{"formula": "Cu2SiTe2Se", "sg": "Cmc2_1", "xc": "r2SCAN+rVV10", "net magnetic moment μ [μB per atom]": 0.0}
{"formula": "Ba6Ca7", "sg": "C2/m", "xc": "DFT (PBEsol)", "net magnetic moment μ [μB per atom]": 0.0}
{"formula": "NaBa16Cu15O24", "sg": "Cm", "xc": "r2SCANh", "net magnetic moment μ [μB per atom]": 0.0}
{"formula": "UMn2Si2", "sg": "I4/mmm", "xc": "DFT (r2SCAN)", "net magnetic moment μ [μB per atom]": 0.0}
{"formula": "CaCuGe2", "sg": "Cmcm", "xc": "DFT (r2SCAN)", "net magnetic moment μ [μB per atom]": 0.0}
{"formula": "Li3Zn2Ga9", "sg": "Immm", "xc": "DFT (r2SCAN)", "net magnetic moment μ [μB per atom]": 0.0}
{"formula": "ZnInGeAs3", "sg": "C222_1", "xc": "DFT (r2SCAN)", "net magnetic moment μ [μB per atom]": 0.0}
{"formula": "freieslebenite AgPbSbS3", "xc": "DFT (r2SCAN)", "net magnetic moment μ [μB per atom]": 0.0}
{"formula": "YPtAs", "sg": "P6_3/mmc", "xc": "DFT (r2SCAN)", "net magnetic moment μ [μB per atom]": 0.0}
{"formula": "LiTaWO6", "sg": "P-42_1m", "xc": "r2SCAN+rVV10", "net magnetic moment μ [μB per atom]": 0.0}
{"formula": "Mn2FeAl3", "sg": "P4/mmm", "xc": "DFT (r2SCAN)", "net magnetic moment μ [μB per atom]": 0.5}
{"formula": "M'-type LuTaO4", "xc": "r2SCANh", "net magnetic moment μ [μB per atom]": 0.0}
{"formula": "Eu4As2O", "sg": "I4/mmm", "xc": "DFT (r2SCAN)", "net magnetic moment μ [μB per atom]": 4.0}
{"formula": "Al7TiW12O48", "sg": "P1", "xc": "DFT (r2SCAN)", "remark": "the magnetic order is undecided", "net magnetic moment μ [μB per atom]": 0.0}
{"formula": "Ag2ZnGeTe2S2", "sg": "C2", "xc": "hybrid DFT (HSE06)", "net magnetic moment μ [μB per atom]": 0.0}
{"formula": "Ba24Hf5VO36", "sg": "P-1", "xc": "DFT (r2SCAN)", "remark": "the magnetic order is undecided", "net magnetic moment μ [μB per atom]": 0.0}
{"formula": "Sc24In7AlS48", "sg": "R3", "xc": "DFT (r2SCAN)", "net magnetic moment μ [μB per atom]": 0.0}
{"formula": "Cs2NiO2", "sg": "I4/mmm", "xc": "r2SCAN+U+rVV10", "net magnetic moment μ [μB per atom]": 0.0}
{"formula": "HfTa7Nb8C16", "sg": "P-1", "xc": "DFT (r2SCAN)", "net magnetic moment μ [μB per atom]": 0.0}
{"formula": "Ti2Co3Sn", "sg": "P-3m1", "xc": "DFT (r2SCAN)", "net magnetic moment μ [μB per atom]": 0.5}
{"formula": "Cd11Zn4TaTe16", "sg": "Cm", "xc": "r2SCAN+rVV10", "remark": "the magnetic order is undecided", "net magnetic moment μ [μB per atom]": 0.1}
{"formula": "Ca2Ge7O16", "sg": "P-4b2", "xc": "PBE0", "net magnetic moment μ [μB per atom]": 0.0}
{"formula": "Li2SrSnTe4", "sg": "I-42m", "xc": "HSE06+D3", "net magnetic moment μ [μB per atom]": 0.0}
{"formula": "Cu3AsSe4", "sg": "P-43m", "xc": "DFT (r2SCAN)", "net magnetic moment μ [μB per atom]": 0.0}
{"formula": "Nb2CH2", "sg": "P-3m1", "xc": "DFT (PBEsol)", "net magnetic moment μ [μB per atom]": 0.0}
{"formula": "Ba3Bi2O8", "sg": "R-3m", "xc": "DFT (r2SCAN)", "net magnetic moment μ [μB per atom]": 0.0}
{"formula": "LiB", "sg": "R-3m", "xc": "r2SCAN+rVV10", "net magnetic moment μ [μB per atom]": 0.0}
{"formula": "Hf2SiAsTe2", "sg": "P-4m2", "xc": "r2SCAN+rVV10", "net magnetic moment μ [μB per atom]": 0.0}
{"formula": "NiGe(BO3)2", "sg": "R-3", "xc": "r2SCAN+U", "remark": "the magnetic order is undecided", "net magnetic moment μ [μB per atom]": 0.2}
{"formula": "cubic antiperovskite Sr3BiN", "xc": "DFT (r2SCAN)", "net magnetic moment μ [μB per atom]": 0.0}
{"formula": "AgNb2S4", "sg": "P3m1", "xc": "r2SCAN+rVV10", "net magnetic moment μ [μB per atom]": 0.0}
{"formula": "GdY3Te4I4", "sg": "Cmm2", "xc": "DFT (r2SCAN)", "remark": "the magnetic order is undecided", "net magnetic moment μ [μB per atom]": 0.6}